First-principles data

Crystal, System, Theory, Remark, Result
"thermal ALD of WSi2 on Si-terminated tetragonal WSi2(112) from WOF4, then SiH4, then H2", "doses: 10 Pa for 2 s then 100 Pa for 10 s then 100 Pa for 10 s, with 5 s purges", a mean-field microkinetic model on r²SCAN+rVV10//rev-vdW-DF2 (worse than guessing on published processes), "this model missed its lab check; some by-products' volatility is assumed; saturation is unsure, as dense layers rebuild the surface; no growth of WSi2, with solid SiO2 favoured; that may be false, as this functional puts deposition too far uphill; not yet steady", net Si growth per cycle at 200 °C -0.0096 atoms/nm²; net W growth per cycle at 200 °C 0.018 atoms/nm²; net Si growth per cycle at 300 °C 0.00 atoms/nm²; net W growth per cycle at 300 °C 0.00 atoms/nm²
polar o-HfO2 with 3.12% of the cations replaced by Cd and 1.56% of the O sites left vacant as compensation, "σ = 0, Hf31CdO63 SQS (one configuration), homogeneous P reversal through Pbcm, O anions traversing the metal planes", LDA, the same calculation in r2SCAN+rVV10 missed its lab check; real films switch at far lower fields, "theoretical intrinsic coercivity from the steepest slope of the polarization-reversal path, forward 18.7 MV/cm; ideal coercive field from the steepest point of the switching energy profile, backward 18.7 MV/cm"
Si(111):H with one H per top Si, "etch step H(g) → H (on its neighbour Si), with none of the surface's bonds parted (the first reaction of H• near the Si-Si back bond of (*Si)3SiH), 1.15 nm² slab cell", r²SCAN+rVV10, this method missed its lab check on barriers; another bond may react more easily; no saddle was found; semilocal DFT tends to lower or remove radicals' barriers, E_TS − E_IS 0.00 eV
otherwise H-saturated Ge(001)(2×1), "reaction SiH3CH3(g) → SiH3* + CH3* (dissociative adsorption) at the two atoms of one dimer (bare Ge and bare Ge), in-plane supercell area 2.56 nm²", transition-state theory on rev-vdW-DF2//r²SCAN+rVV10, r2SCAN+rVV10 missed its lab check on barriers, "common logarithm of the barrier-crossing frequency per free site, in s⁻¹, from the gas at 1 Torr and 300 °C -9.1; common logarithm of the barrier-crossing frequency per free site, in s⁻¹, from the gas at 1 Torr and 400 °C -7.5; common logarithm of the barrier-crossing frequency per free site, in s⁻¹, from the gas at 1 Torr and 500 °C -6.3; log10 of the surface reaction rate constant in s⁻¹, starting from the adsorbed state, at 300 °C -2.0; log10 of the surface reaction rate constant in s⁻¹, starting from the adsorbed state, at 400 °C 0.1; log10 of the surface reaction rate constant in s⁻¹, starting from the adsorbed state, at 500 °C 1.6"
"hydroxylated ZrO2(-111) in the monoclinic phase, with 4.5 bridging OH/nm²", "MoO2Cl2 adsorbed on a full inhibitor layer of butylphosphonic acid (bound by BuPO3H2 + OH* → PC4H10O3* + H2O; 4.5 per nm²), at a gas pressure of 10 Pa, in a 1.33 nm² simulation cell", transition-state theory on r²SCAN+rVV10, not checked against measurements; the reference layer relaxed to a lower form; with estimated vibrations, "log10 θ_mol,eq (fractional, non-reactive) at 400 °C -9.5"
amorphous InGaZnO4, "O atom (bonded to 1 Ga and 2 Zn; 1.70 Å from the defect) at interstitial H (charge +1; as a hydroxyl; nearest metals Ga at 2.4 Å, Zn at 2.6 Å, Ga at 2.6 Å, Ga at 3.1 Å and Zn at 3.1 Å)", HSE06 on r²SCAN geometries, "such values missed their lab check; a learned potential made the glass; the sign means little, as η is near 1", ¹⁷O QCC (C_Q) 3.44 MHz
"4H-polytype SiC, (0001) surface with bilayer steps, remaining dangling bonds terminated by H", "reaction Al(CH3)3(g) → Al(CH3)2* + CH3* (dissociative adsorption; Al(CH3)2 goes to the C atom and CH3 to the Si atom) at an atom of a step's edge and the lower terrace's nearest (bare C and bare Si), in-plane supercell area 2.62 nm²", rev-vdW-DF2//r²SCAN+rVV10, not checked against measurements, "adsorption energy before reaction, E(adsorbed) − E(separated) -0.45 eV; reaction energy from separated reactants to product -3.59 eV"
gaseous VF4, name: vanadium tetrafluoride, ωB97M-V//ωB97X-D3(BJ), -, contribution of vanadium 3d atomic orbitals to the molecular orbital holding the excess electron in the relaxed anion 74 %; contribution of fluorine 2p atomic orbitals to the molecular orbital holding the excess electron in the relaxed anion 20 %; fraction of the relaxed anion's excess-electron orbital outside the occupied free-atom shells 6 %; excess-electron orbital RMS radius (optimised anion) 1.1 angstrom
Au on Ti's site in amorphous Ti42Si8N50, mean over sites, RPBE on r²SCAN geometries, not checked against measurements; a learned potential made the glass; some hops don't start from their lowest state; sites were chosen for an easy hop of the host's atom, energy barrier for hopping into an adjacent Ti vacancy 0.51 eV
unsupported (110) nanosheet comprising 6 cationic layers of t-Hf0.5Zr0.5O2 (P42/nmc), "indexed with a = 3.6 Å, b = 3.6 Å, c = 5.2 Å, alternating Hf/Zr layers, coverage of 1 NH3 per 26 Å² surface cell on each side", HSE06 on r²SCAN+rVV10 geometries, not checked against measurements; it may have no barrier to the lower form; only metastable, "E_surf (mean of both faces, relative to the crystal and free NH3 at 0 K) 1.18 J/m2; energy with respect to the bulk monoclinic (P21/c) phase and isolated NH3 at 0 K 445.5 meV per cation; integral adsorption energy per NH3, starting from the uncovered film (negative for exothermic uptake) -1.040 eV"
free-standing (-111) slab of monoclinic (P21/c) HfO2 with 3 cation layers, "4 × (O → 2 F) per face per cell, cell area 44 Å²", r²SCAN on r²SCAN+rVV10 geometries, not checked against measurements, "E_surf (mean of both faces, relative to the crystal and free HF and H2O at 0 K) -1.18 J/m2; energy with respect to the bulk monoclinic (P21/c) phase and isolated HF and H2O molecules at 0 K -533.7 meV per cation; formation energy of the F-substituted slab from the clean slab and HF with loss of H2O, per O replaced by 2 F (negative if favourable) -1.660 eV; magnitude of the vacuum-level step across the film 0.00 eV"
N2H4* on Ru(0001) at an EtCp precoverage of 1.3 nm⁻², slab cell with a surface area of 1.59 nm², r²SCAN+rVV10//rev-vdW-DF2, the same calculation in rev-vdW-DF2 missed its lab check on clean surfaces, adsorption energy ΔE_ads (exothermic negative) -1.62 eV